Ge1 O6 Sc2 Zn1 (#187)
functional: DFT-LDA
remark: doubtful: it includes the strain energy of another functional's geometry
formation energy: -2.9 eV/atom

SnGeN2 (Ima2), -2.25% biaxial strain in the (001) plane, other dimensions held
functional: DFT-LDA
hole mass (harmonic mean over directions): 0.574 m_e